DFT results

According to rev-vdW-DF2, N out-diffusion at Al-terminated Al3Ti(110) (the most weakly bound atom of an adsorbed layer of 10.0 N atoms/nm² (7 per cell), with the others left on the surface, from its most stable site 2.15 to 5 Å deep to that up to 2.15 Å deep) (remark: not checked against measurements; the layer reconstructs the surface, and other reconstructions may be lower; a whole plane shifted sideways, so it may depend on the slab's size; the saddle leads to a state with a displaced host atom; not the effective barrier, as the route passes a lower minimum that would trap the atom) has a saddle-point energy relative to the initial site, ZPE not included of 0.79 eV.